First-principles data

[DFT-LDA] AgMgZn [I4mm]: enthalpy of formation = -0.17 eV/atom
[optB86b-vdW] NbV2CN2 [Amm2] (remark: doubtful: it includes the strain energy of another functional's geometry): enthalpy of formation = -0.96 eV/atom